Simulation summary

Formula; System; Method; Remark; Result
model SiOCH: methylated a-SiO2, 2.8 Si-CH3 nm⁻², 1.4 OH nm⁻²; "reaction O-H* + CoCp2 → O-Co(C5H5)* + CpH (CoCp2 = bis(cyclopentadienyl)cobalt) at a full inhibitor layer of acetic acid (bound by AcOH + OH* → C2H3O2* + H2O; 0.7 per nm²), surface cell area 1.45 nm², p = 10 Pa"; transition-state theory on optB88-vdW//r2SCAN+rVV10; "not checked against measurements; from a constrained structure, not a true saddle; one patch of a glass that a learned potential made; the slab may have a lower form; the true top may be higher; with estimated vibrations"; "E_a(from adsorbed state, 250 °C) in the Arrhenius rate law 1.55 eV; log10(k/s⁻¹) from the adsorbed state at 250 °C -2.9; log k_b (base 10, backward reaction, s⁻¹) at 250 °C 7.1; log10 γ (γ = reaction probability per collision) at 250 °C -12.9"
clean Ru(0001); "reaction Ru(EtCp)2 → C14H17Ru* + H* (by C-H scission; Ru(EtCp)2 = bis(ethylcyclopentadienyl)ruthenium) at a full inhibitor layer of 1,2,4-triazole (bound by triazole → C2H3N3*; 3.8 per nm²), less one molecule per cell,, surface cell area 1.57 nm², p = 10 Pa"; transition-state theory on rev-vdW-DF2//r2SCAN+rVV10; "not checked against measurements; with estimated vibrations"; "E_a(from adsorbed state, 250 °C) in the Arrhenius rate law 0.27 eV; log10(k/s⁻¹) from the adsorbed state at 250 °C 10.2; log k_b (base 10, backward reaction, s⁻¹) at 250 °C 6.6; log10 γ (γ = reaction probability per collision) at 250 °C -0.7"
clean W(110); "reaction Hf(NMe2)4 → C8H23HfN4* + H* (by C-H scission; Hf(NMe2)4 = tetrakis(dimethylamido)hafnium) at a full inhibitor layer of butyl(dimethylamino)dimethylsilane (bound by SiMe2(nBu)(NMe2) → SiC8H20N* + ½ H2; 2.0 per nm²), surface cell area 1.48 nm², p = 10 Pa"; transition-state theory on r2SCAN+rVV10; "not checked against measurements; an unconfirmed saddle; the inhibitors move aside, over an unknown barrier; with estimated vibrations"; "E_a(from adsorbed state, 250 °C) in the Arrhenius rate law 1.30 eV; lg(A/s⁻¹) for the forward reaction of the adsorbed reactant, T = 250 °C 8.5; log10(k/s⁻¹) from the adsorbed state at 250 °C -4.0; log k_b (base 10, backward reaction, s⁻¹) at 250 °C 6.6; log10 γ (γ = reaction probability per collision) at 250 °C -15.4"
bare TiN(100); "reaction InMe3 → C3H8In* + H* (by C-H scission, on the surface's metal atoms; InMe3 = trimethylindium), 1.16 nm² cell, gas at 10 Pa"; transition-state theory on r2SCAN+rVV10; "this method missed its lab check on sticking probabilities; with estimated vibrations"; "E_a(from adsorbed state, 250 °C) in the Arrhenius rate law 1.67 eV; lg(A/s⁻¹) for the forward reaction of the adsorbed reactant, T = 250 °C 12.4; log10(k/s⁻¹) from the adsorbed state at 250 °C -3.6; log k_b (base 10, backward reaction, s⁻¹) at 250 °C 4.9; log10 γ (γ = reaction probability per collision) at 250 °C -8.4"
amorphous Si3N4 with 4.3 NH2 and 4.3 NH per 100 Å² of surface; "reaction [CO2]H* + RuO4 → [CO2]ORuO2(OH)* at a full inhibitor layer of HCOOH (bound by HCOOH + NH2* → CHO2* + NH3; 4.3 per nm²), less one molecule per cell,, surface cell area 1.16 nm², p = 10 Pa"; transition-state theory on r2SCAN+rVV10; "not checked against measurements; its edge-sharing tetrahedra may be unusually reactive; one patch of a glass that a learned potential made; the slab has a lower form; with estimated vibrations"; "E_a(from adsorbed state, 250 °C) in the Arrhenius rate law 0.66 eV; lg(A/s⁻¹) for the forward reaction of the adsorbed reactant, T = 250 °C 11.9; log10(k/s⁻¹) from the adsorbed state at 250 °C 5.5; log k_b (base 10, backward reaction, s⁻¹) at 250 °C -8.8; log10 γ (γ = reaction probability per collision) at 250 °C -4.5"
non-crystalline Al2O3 with 7.2 surface OH groups per square nanometer; reaction Mo(C6H6)2 → Mo(C6H6)* + C6H6, surface cell area 1.11 nm², p = 10 Pa; transition-state theory on HSE06-D3(BJ)//r2SCAN+rVV10; "r2SCAN+rVV10 missed its lab check on sticking probabilities; a higher saddle may lie on the way; a lower path may exist; an upper limit; one patch of a glass that a learned potential made; the slab has a lower form"; "E_a(from adsorbed state, 250 °C) in the Arrhenius rate law 1.78 eV; log10(k/s⁻¹) from the adsorbed state at 250 °C -3.7"
clean Cu(100); reaction MoF6 → MoF5* + F*, surface cell area 1.01 nm², p = 10 Pa; transition-state theory on r2SCAN+rVV10; this method missed its lab check on sticking probabilities; "E_a(from adsorbed state, 250 °C) in the Arrhenius rate law 0.79 eV; lg(A/s⁻¹) for the forward reaction of the adsorbed reactant, T = 250 °C 11.6; log10(k/s⁻¹) from the adsorbed state at 250 °C 4.0; log k_b (base 10, backward reaction, s⁻¹) at 250 °C 7.4; log10 of the site-normalized forward reaction rate in s⁻¹ at 250 °C, treating the reaction as irreversible 3.8"
clean Mo(110); "reaction MoO2(acac)2 → C10H13MoO6* + H* (by C-H scission; MoO2(acac)2 = bis(acetylacetonato)dioxomolybdenum) at a full inhibitor layer of (dimethylamino)trimethylsilane (bound by SiMe3(NMe2) → SiC5H14N* + ½ H2; 2.0 per nm²), less one molecule per cell,, surface cell area 1.54 nm², p = 10 Pa"; transition-state theory on r2SCAN+rVV10; "not checked against measurements; with estimated vibrations"; "E_a(from adsorbed state, 250 °C) in the Arrhenius rate law 0.18 eV; lg(A/s⁻¹) for the forward reaction of the adsorbed reactant, T = 250 °C 13.1; log10(k/s⁻¹) from the adsorbed state at 250 °C 11.3; log k_b (base 10, backward reaction, s⁻¹) at 250 °C 6.4; log10 γ (γ = reaction probability per collision) at 250 °C 0.0"